Calculated properties

A neutral oxygen vacancy in monoclinic ZrAs2O7 (space group P21) was studied in r²SCAN, where its neutral vacancy formation energy E_f for the highest-electronegativity element equals 2.42 eV and its vacancy-induced change in total magnetic moment equals 0.00 Bohr magnetons.

A neutral germanium vacancy in orthorhombic TiGe2 (titanium germanide) (space group Cmcm) was studied in r²SCAN, where its neutral vacancy formation energy E_f for the highest-electronegativity element equals 0.07 eV and its vacancy-induced change in total magnetic moment equals 0.00 Bohr magnetons.

Within r²SCAN, a neutral platinum vacancy in cubic NbPtAl intermetallic (space group F-43m) is found to have a neutral vacancy formation energy E_f for the highest-electronegativity element of 5.12 eV and a vacancy-induced change in total magnetic moment of 0.00 Bohr magnetons.